Calculated properties

According to DFT-r2SCAN, the (010) surface of Ti<sub>3</sub>V<sub>2</sub>C<sub>5</sub> (titanium vanadium carbide) (No. 12) (6.3-Å-thick slab) has a γ<sub>surf</sub> of 1.54 J m⁻². At the DFT-HSE06 level, the (010) surface of Ga<sub>2</sub>InAsSb<sub>2</sub> (No. 8) (4.3-Å-thick slab) shows a calculated E<sub>gap</sub> of 1.78 eV.